Computed values

Sn2SSe [R-3m] by DFT (LDA) -> elastic modulus C44 54.65 GPa, VRH Poisson's ratio 0.265, polycrystalline longitudinal sound velocity 4.247 km s⁻¹, transverse elastic wave velocity in the polycrystal 2.401 km s⁻¹, Debye characteristic temperature from elastic data 274.2 K
In3PAs2 [I-4m2] by optB88-vdW (remark: doubtful) -> elastic modulus C44 30.70 GPa, VRH Poisson's ratio 0.304, Vickers hardness HV from an empirical formula 3.478 GPa, polycrystalline longitudinal sound velocity 4.037 km s⁻¹, transverse elastic wave velocity in the polycrystal 2.140 km s⁻¹, Debye characteristic temperature from elastic data 232.0 K
stannite Cu2ZnGeS4 [I-42m], on the lattice of Cu2ZnSnS4 by PET-MAD-S 1.6 (machine-learned potential) -> elastic modulus C44 45.62 GPa
Sc2Se2Te [No. 119] by SevenNet-0 (machine-learned potential) (remark: doubtful: the cell is unstable against strain in DFT) -> elastic modulus C44 9.91 GPa, VRH Poisson's ratio 0.373, polycrystalline longitudinal sound velocity 4.100 km s⁻¹, transverse elastic wave velocity in the polycrystal 1.844 km s⁻¹, Debye characteristic temperature from elastic data 201.1 K
wurtzite InAs [P63mc] by GFN1-xTB (tight binding) -> elastic modulus C44 11.19 GPa, VRH Poisson's ratio 0.378, Vickers hardness HV from an empirical formula 2.126 GPa, polycrystalline longitudinal sound velocity 3.580 km s⁻¹, transverse elastic wave velocity in the polycrystal 1.585 km s⁻¹, Debye characteristic temperature from elastic data 175.1 K; vs measured: InAs (F-43m): Poisson's ratio 0.3, Knoop hardness 381 kgf/mm², or 3.74 GPa (300 K), longitudinal speed of sound 4.28 km/s, transverse speed of sound 2.35 km/s; InAs (sphalerite, F-43m): Debye temperature 249 K
Na2CuSbI6 [No. 83] by DFT-PBE (remark: doubtful) -> elastic modulus C44 6.79 GPa, VRH Poisson's ratio 0.360, polycrystalline longitudinal sound velocity 2.605 km s⁻¹, transverse elastic wave velocity in the polycrystal 1.218 km s⁻¹, Debye characteristic temperature from elastic data 121.7 K
AlGa2Sb3 [No. 156] by MACE-MPA-0 (machine-learned potential) -> elastic modulus C44 22.11 GPa
CdZnSn2O6 [R3] by MACE-MPA-0 (machine-learned potential) -> elastic modulus C44 17.75 GPa, VRH Poisson's ratio 0.374, polycrystalline longitudinal sound velocity 5.129 km s⁻¹, transverse elastic wave velocity in the polycrystal 2.303 km s⁻¹, Debye characteristic temperature from elastic data 331.8 K
Ru2TiLaO6 [No. 146] by MACE-MPA-0 (machine-learned potential) -> elastic modulus C44 37.33 GPa, VRH Poisson's ratio 0.407, polycrystalline longitudinal sound velocity 5.743 km s⁻¹, transverse elastic wave velocity in the polycrystal 2.276 km s⁻¹, Debye characteristic temperature from elastic data 334.6 K
wurtzite mercury sulfide [No. 186], initial structure: wurtzite by PET-OMat-S (machine-learned potential) -> elastic modulus C44 14.01 GPa, energy per atom referenced to form 1 in space group P63mc -0.14 meV/atom, VRH Poisson's ratio 0.356, polycrystalline longitudinal sound velocity 3.163 km s⁻¹, transverse elastic wave velocity in the polycrystal 1.496 km s⁻¹, Debye characteristic temperature from elastic data 167.0 K; vs measured: HgS (cinnabar, P3121): longitudinal speed of sound 2.4 km/s, transverse speed of sound 1.27 km/s; HgS (phase not stated): Debye temperature 152 K (calorimetric, extrapolated to 0 K)
Zn3Cd3TeS2Se3 [No. 157] by Stillinger-Weber (force field) -> elastic modulus C44 30.81 GPa, VRH Poisson's ratio 0.277, polycrystalline longitudinal sound velocity 4.556 km s⁻¹, transverse elastic wave velocity in the polycrystal 2.531 km s⁻¹, Debye characteristic temperature from elastic data 286.6 K
Bi4Se3 [No. 166] by DFT-PBEsol -> elastic modulus C44 29.85 GPa, VRH Poisson's ratio 0.292, polycrystalline longitudinal sound velocity 2.862 km s⁻¹, transverse elastic wave velocity in the polycrystal 1.551 km s⁻¹, Debye characteristic temperature from elastic data 166.6 K
InYN2 [No. 166] by SevenNet-l3i5 (machine-learned potential) -> elastic modulus C44 66.29 GPa, VRH Poisson's ratio 0.305, polycrystalline longitudinal sound velocity 6.221 km s⁻¹, transverse elastic wave velocity in the polycrystal 3.298 km s⁻¹, Debye characteristic temperature from elastic data 457.4 K
NaCs2SbCl6 double perovskite [No. 225] by DFT-PBEsol -> elastic modulus C44 7.92 GPa, VRH Poisson's ratio 0.279, polycrystalline longitudinal sound velocity 3.222 km s⁻¹, transverse elastic wave velocity in the polycrystal 1.784 km s⁻¹, Debye characteristic temperature from elastic data 189.3 K
cuprite-type silver oxide [No. 224] by DFT (LDA) -> elastic modulus C44 -3.79 GPa
YSiGeNbO8 [No. 119] by MACE-MPA-0 (machine-learned potential) -> elastic modulus C44 76.48 GPa, VRH Poisson's ratio 0.329, polycrystalline longitudinal sound velocity 7.823 km s⁻¹, transverse elastic wave velocity in the polycrystal 3.948 km s⁻¹, Debye characteristic temperature from elastic data 576.4 K
MnCo7 [P4/mmm] by MEAM (force field) -> elastic modulus C44 98.54 GPa
PbBi2Y [No. 123] by PET-OMat-S (machine-learned potential) -> elastic modulus C44 18.20 GPa, VRH Poisson's ratio 0.375, polycrystalline longitudinal sound velocity 2.581 km s⁻¹, transverse elastic wave velocity in the polycrystal 1.155 km s⁻¹, Debye characteristic temperature from elastic data 124.3 K
ZnSiN2 (zinc silicon nitride) [No. 160] by PET-MAD-S 1.6 (machine-learned potential) -> elastic modulus C44 83.63 GPa
W2Co3Ag [R-3m] by EAM (force field) -> elastic modulus C44 69.77 GPa, VRH Poisson's ratio 0.341, polycrystalline longitudinal sound velocity 5.041 km s⁻¹, transverse elastic wave velocity in the polycrystal 2.476 km s⁻¹, Debye characteristic temperature from elastic data 343.7 K
InSi2VO8 [No. 119] by PET-MAD-S 1.6 (machine-learned potential) -> elastic modulus C44 63.81 GPa, VRH Poisson's ratio 0.327, polycrystalline longitudinal sound velocity 8.334 km s⁻¹, transverse elastic wave velocity in the polycrystal 4.226 km s⁻¹, Debye characteristic temperature from elastic data 651.5 K
SnInAg [No. 156] by PET-OMat-S (machine-learned potential) -> elastic modulus C44 12.66 GPa, VRH Poisson's ratio 0.353, polycrystalline longitudinal sound velocity 2.849 km s⁻¹, transverse elastic wave velocity in the polycrystal 1.357 km s⁻¹, Debye characteristic temperature from elastic data 157.3 K
MgPbCs2Br6 [No. 123] by PET-OMat-S (machine-learned potential) -> elastic modulus C44 5.47 GPa, VRH Poisson's ratio 0.305, polycrystalline longitudinal sound velocity 2.735 km s⁻¹, transverse elastic wave velocity in the polycrystal 1.447 km s⁻¹, Debye characteristic temperature from elastic data 142.9 K
ZrHfGe2O8 [No. 119] by SevenNet-l3i5 (machine-learned potential) -> elastic modulus C44 79.89 GPa, VRH Poisson's ratio 0.314, polycrystalline longitudinal sound velocity 7.017 km s⁻¹, transverse elastic wave velocity in the polycrystal 3.651 km s⁻¹, Debye characteristic temperature from elastic data 531.3 K